At the DFT (r2SCAN) level, FeAl (iron monoaluminide) in Pm-3m, no. 221 (tensile loading in the [110] direction, uniaxial stress state) (remark: a lower, probably false magnetic state was set aside; run without spin, though a magnetic state lies lower at the highest stress) shows a lowest vibrational frequency of a small supercell strained 5% in tension (rigid translations removed, imaginary shown as negative) of 1.88 THz.

At the DFT (r2SCAN) level, ZrN (zirconium nitride) in Fm-3m, no. 225 ([110] compression with full transverse and shear relaxation) (remark: past the first instability in r2SCAN) shows a lowest phonon frequency at 22% compressive strain (small-supercell wavevectors, translational modes excluded, negative if imaginary) of 3.99 THz and a lowest phonon frequency at 30% compressive strain (small-supercell wavevectors, translational modes excluded, negative if imaginary) of -4.20 THz.

At the DFT (r2SCAN) level, ZnO (zinc oxide) in P6_3mc, no. 186 (wurtzite phase, under uniaxial compressive stress in the [0001] direction) shows a lowest phonon frequency at 8% compressive strain (small-supercell wavevectors, translational modes excluded, negative if imaginary) of 2.27 THz.

At the DFT (r2SCAN) level, LiTaO3 (lithium tantalate) in R3c, no. 161 (LiNbO3-type, equibiaxial tensile strain in the (0001) plane, relaxed along the plane normal) shows a lowest normal-mode frequency of a small supercell at biaxial strain ε = 4% (centre-of-mass translations omitted, negative for an unstable mode) of 3.53 THz and a lowest normal-mode frequency of a small supercell at biaxial strain ε = 6% (centre-of-mass translations omitted, negative for an unstable mode) of 2.92 THz.

At the DFT (r2SCAN) level, MgF2 (magnesium fluoride) in P4_2/mnm, no. 136 (rutile structure, uniaxial tensile stress along [110]) shows a lowest vibrational frequency of a small supercell strained 7.5% in tension (rigid translations removed, imaginary shown as negative) of 3.13 THz.

At the DFT (r2SCAN) level, Ga2O3 (gallium oxide) in R-3c, no. 167 (α-Al2O3 structure type, shear plane (0001), shear direction [-1100], other σij = 0) (remark: past the first instability in r2SCAN) shows a lowest vibrational frequency of a small supercell strained 17.5% in shear (rigid translations removed, imaginary shown as negative) of -0.55 THz and a lowest vibrational frequency of a small supercell strained 21% in shear (rigid translations removed, imaginary shown as negative) of -2.42 THz.

At the DFT (r2SCAN) level, CdTe (cadmium telluride) in F-43m, no. 216 (under equibiaxial tensile strain in the (111) plane, relaxed along the normal) (remark: past the first instability in r2SCAN) shows a lowest normal-mode frequency of a small supercell at biaxial strain ε = 16% (centre-of-mass translations omitted, negative for an unstable mode) of -0.89 THz.

According to DFT (r2SCAN), CuAl2 (copper dialuminide) in I4/mcm, no. 140 (C16 structure, (110)[001] shear, all other stress components relaxed) (remark: the structure may change to another form before the highest stress; past the first instability in r2SCAN) has a lowest vibrational frequency of a small supercell strained 31.5% in shear (rigid translations removed, imaginary shown as negative) of -2.68 THz.

At the r2SCAN+rVV10 level, Sb2Te3 in R-3m (tetradymite structure, in tension along [10-10], other stresses relaxed) (remark: past the first instability in r2SCAN+rVV10) shows a lowest vibrational frequency of a small supercell strained 7.5% in tension (rigid translations removed, imaginary shown as negative) of -1.20 THz, a lowest vibrational frequency of a small supercell strained 10% in tension (rigid translations removed, imaginary shown as negative) of -1.70 THz, a lowest vibrational frequency of a small supercell strained 12.5% in tension (rigid translations removed, imaginary shown as negative) of -2.24 THz and a lowest vibrational frequency of a small supercell strained 22.5% in tension (rigid translations removed, imaginary shown as negative) of -2.41 THz.

At the DFT (r2SCAN) level, CdS (cadmium sulfide) in P6_3mc, no. 186 (wurtzite phase, under pure shear stress on the (0001) plane in the [1-100] direction) shows a lowest vibrational frequency of a small supercell strained 24.5% in shear (rigid translations removed, imaginary shown as negative) of 0.58 THz.

At the DFT (r2SCAN) level, TaN (tantalum nitride) in P-6m2, no. 187 (structure type WC, shear plane (11-20), shear direction [0001], other σij = 0) (remark: past the first instability in r2SCAN) shows a lowest vibrational frequency of a small supercell strained 17.5% in shear (rigid translations removed, imaginary shown as negative) of 2.02 THz and a lowest vibrational frequency of a small supercell strained 21% in shear (rigid translations removed, imaginary shown as negative) of -3.48 THz.

According to DFT (r2SCAN), TiAl in P4/mmm (L10 structure, in tension along [100], other stresses relaxed) (remark: run without spin, though a magnetic state lies lower at the highest stress; past the first instability in r2SCAN) has a lowest vibrational frequency of a small supercell strained 15% in tension (rigid translations removed, imaginary shown as negative) of -1.36 THz.